First-principles data

Within r²SCAN+rVV10, PdTaF6 in C2/m is found to have a formation energy of -2.79 eV/atom.

Within r²SCAN+U, CaFeZrNbO7 in Cc is found to have a formation energy of -3.06 eV/atom.

ScHf4TaGe4 in P4/m was studied in r²SCAN, where its formation energy equals -0.72 eV/atom.

Mn2Ni9In in P4/mmm was studied in r²SCAN, where its formation energy equals -0.14 eV/atom.

Within r²SCAN, Sr3Ta2O2N4 in I4/mmm is found to have a formation energy of -1.86 eV/atom.

Within r²SCAN, CuPt-type PtAg is found to have a formation energy of -0.08 eV/atom.

MgNiGe2O6 in C2/c was studied in r²SCAN+U, where its formation energy equals -2.01 eV/atom.

Ta2Rh2InSb in I-42d was studied in r²SCAN, where its formation energy equals -0.47 eV/atom.

Sc2AlSi2 in Immm was studied in r²SCAN, where its formation energy equals -0.73 eV/atom.

Nb3BAs in Cmcm was studied in r²SCAN, where its formation energy equals -0.66 eV/atom.

Zr2VPdN in P4/mmm was studied in r²SCAN, where its formation energy equals -1.03 eV/atom.

Within r²SCAN+U, Mg14CoAlO16 in P4/mmm is found to have a formation energy of -2.90 eV/atom.

HgPdF4 in P2_1/c was studied in r²SCAN, where its formation energy equals -1.50 eV/atom.

Within r²SCAN+U, Li2HgMnCl6 in R3 is found to have a formation energy of -1.52 eV/atom.

UNi2Al3 in P6/mmm was studied in r²SCAN, where its formation energy equals -0.53 eV/atom.

Within r²SCAN, Sr4CrN4 in Pnma is found to have a formation energy of -0.90 eV/atom.

C18H11BF5NO in P-1 was studied in r²SCAN+rVV10, where its formation energy equals -0.50 eV/atom.

RbI2Br in Pnma was studied in r²SCAN+rVV10, where its formation energy equals -1.01 eV/atom.

Within r²SCAN, Ba2AgAu4In3 in P-4m2 is found to have a formation energy of -0.58 eV/atom.

Within r²SCAN, MgRhGe in Pnma is found to have a formation energy of -0.60 eV/atom.

K3Os2P3 in P2_1/m was studied in r²SCAN, where its formation energy equals -0.48 eV/atom.

Ca5AuIn4 in P4/mmm was studied in r²SCAN, where its formation energy equals -0.62 eV/atom.

Ba2MgAl3Ge4 in P-4m2 was studied in r²SCAN, where its formation energy equals -0.44 eV/atom.

Y5CoSb2 in Pnma was studied in r²SCAN+rVV10, where its formation energy equals -0.79 eV/atom.

Within r²SCAN, Ba2EuAlO5 in P2_1 is found to have a formation energy of -3.13 eV/atom.

Within r²SCAN+rVV10, K2CdZnAs2 in Ibam is found to have a formation energy of -0.55 eV/atom.

C9H16O3 in P2_1 was studied in r²SCAN+rVV10, where its formation energy equals -0.34 eV/atom.

Within r²SCAN+rVV10, Rb3NpV2Se6 in C2/m is found to have a formation energy of -1.37 eV/atom.

LaScIn6 in P4/mmm was studied in r²SCAN, where its formation energy equals -0.49 eV/atom.

Ba8PN3I4 in R-3m was studied in r²SCAN+rVV10, where its formation energy equals -1.37 eV/atom.

Within r²SCAN, CrRuRh2 in Pmm2 is found to have a formation energy of -0.09 eV/atom.

Within r²SCAN+rVV10, Ca2RhGa in R3m is found to have a formation energy of -0.51 eV/atom.